First-principles data

compound; space group; system; method; remark; result; experiment
hexagonal CoS; -; (10-10) surface, 14.3 Å film; HISS; -; work function 5.3 eV; CoS (P63/mmc): work function 4.21 eV (powder, UPS)
Ir4La2Si3V; P-4m2; -; PBEsol+DMFT; -; "largest lasting moment of a d shell in the paramagnet 0.552 μB; largest instantaneous moment of a d shell 1.888 μB"; -
NdN; Fm-3m; -; r2SCAN; -; computed band gap 0.0 eV; -
AlCu4; -; (110) slab, about 12 Å thick ({210} on the underlying cubic axes); HISS; -; density of states within about 0.2 eV of the Fermi level 0.229 states/eV per atom; -
D024 Pt3Ti; -; Ag substitutional on Pt (site 2 of 2), 1 in 24; r2SCAN; -; density of states within about 0.4 eV of the Fermi level 0.536 states/eV per atom; -
CaMo6Te6; P-6; neutral Ca antisite on the Mo site (site 1 of 2), 26-atom cell, from the pure elements; PET-OMat-S (machine-learned potential); -; defect formation energy 0.7 eV; -
Br2Cl3Cs2F; P3m1; -; SevenNet-l3i5+D3(BJ) (machine-learned potential); doubtful: it relaxed to a cell whose proportions differ from the given one's by over 8%; volume 43 Å³/atom; -
Cs2Li2Se4Zr; C222; As substitutional on Se, 1 in 16; HSE06; -; substitution energy 2.6 eV; -
TiNiGe; P31m; neutral Ge vacancy (next to 3 Ni and 6 Ti), 27-atom cell, from the pure elements; MS2; doubtful: it includes the strain energy of another functional's geometry; defect formation energy 3.7 eV; -
CaN3Ti2; Immm; (100) surface, 9.9 Å film; r2SCAN; -; work function 2.5 eV; -
AlCoCuIr; F-43m; (110) surface, 8.2 Å film; optPBE-vdW; doubtful: it includes the strain energy of another functional's geometry; surface energy 2.0 J/m2; -
CSY2; P6_3/mmc; (11-20) surface, 3.7 Å film; HSE06; -; ionization energy 3.6 eV; -
Cu2HgSe2SnTe2; Fmm2; neutral Se antisite on the Te site, 32-atom cell, from the pure elements; PBEsol; -; defect formation energy -0.3 eV; -
FeNbO6Sr2; Fm-3m; -; r2SCAN; -; lattice constant a 7.954 Å; -
Ag6CaY2; P6/mmm; neutral Y vacancy, 27-atom cell, from the pure elements; vdW-DF-cx; doubtful: it includes the strain energy of another functional's geometry; defect formation energy 3.0 eV; -
Cd5S4Se; I-4; (100) surface, 18.6 Å film; SOGGA; doubtful: it includes the strain energy of another functional's geometry; surface energy 0.7 J/m2; -
Ga4N2AsSb; P-4m2; neutral Ga-on-Sb antisite, 32-atom cell; r2SCAN; doubtful; density of states within about 0.4 eV of the Fermi level 0.178 states/eV per atom; -
Al8CoRu3Ta2Ti2; Fmm2; -; PBEsol; -; energy of formation -0.3 eV/atom; -
AuBi2Cu3Sn2; P3m1; -; PBEsol; -; "density of states within about 0.2 eV of the Fermi level 0.416 states/eV per atom; shear modulus (Hill average) 28.87 GPa; Young's modulus (Hill average) 78.06 GPa; elastic constant C11 117.0 GPa; elastic constant C12 78.75 GPa; elastic constant C13 63.88 GPa"; -
Ag2S3Te; Cc; (010) surface, 17.0 Å film; vdW-DF2; -; computed band gap 1.5 eV; -
As3Sc2Ti; I4/mmm; (110) surface, 10.6 Å film; r2SCAN; -; surface energy 0.6 J/m2; -
Au2V3; I4/mmm; (110) surface, 4.3 Å film; PBEsol; -; surface energy 1.9 J/m2; -
InIr2Sc4; R-3m; Pt substitutional on Ir, 1 in 8; r2SCAN; -; "lattice constant a 4.666 Å; lattice constant c 22.31 Å; mean distance from the doped site to its 11 nearest neighbours 2.984 Å; change in volume per atom 0.447 %"; -
MnP4; Cc; Ru substitutional on Mn (site 2 of 2), 1 in 8; DD-r2SCANH; -; "computed widest gap near the Fermi level 0.983 eV; computed gap between filled and empty levels 0.983 eV; net spin moment of the cell 1 μB; largest spin moment on one atom 0.954 μB"; undoped MnP4 (monoclinic 8-layer (8L), C2/c): band gap 0.28 eV (single crystal, thermal gap, twice the resistivity activation energy, resistivity vs temperature)